First-principles data

| formula | symmetry | theory | static relative permittivity |
|---|---|---|---|
| monoclinic GaN2Sc | C2/m | PBE | 132.3 |